Calculated properties

(010) AlGaInAs3 surface in Imm2, #44, 6.2 Å film; PET-OMat-S (machine-learned potential); surface formation energy: 0.59 J/m^2
In2GaNAs2 in Imm2; r²SCAN; density of states N(E) averaged over approximately EF ± 0.2 eV: 0.080 states/eV per atom